Simulation summary

an As dangling bond (backed by one Al, one Ga and one In) with added F near the interface of Al2O3 on As-terminated In0.5Ga0.5As(001), 1.1 Å into the In0.5Ga0.5As from interface 1, the upper As-terminated (001) face of In0.5Ga0.5As against Al2O3
functional: HSE06
remark: one site in one model; shallow levels aren't counted; a lower structure may be missing; the passivant doesn't stay bonded at the defect; the defect moves or rebonds away from this site
sole stable charge state within the In0.5Ga0.5As band gap: 0.00 e

AlCl2 adsorbed on Cu(111)
functional: rev-vdW-DF2
remark: this method missed its lab check
formation energy with Al(s), HCl(g) and H2(g) as reference states: -3.05 eV

ZrBr + Br⁺ + 2e⁻ channel in the electron ionization of gas-phase ZrBr2
functional: B2GP-PLYP-D3(BJ)//ωB97X-D3(BJ)
remark: not checked against measurements; a ground state's spin is unsure
thermodynamic threshold (T = 0 K): 16.48 eV

SiO2 on fully strained Si0.75Ge0.25(110) (a∥ = a_Si), Si dangling bond (backed by three Si, a centre of the Pb family) near the interface, 0.9 Å into the Si0.75Ge0.25 from interface 1, total charge 0, reaction: Si• + H2 → Si-H + H
functional: HISS
remark: one path at one site in one model; the released atom ends up bonded, not free; the reactants have a lower arrangement; the same calculation in HSE06 missed its lab check
formation energy of the initial state from the neutral dangling bond and gas-phase H2: 0.27 eV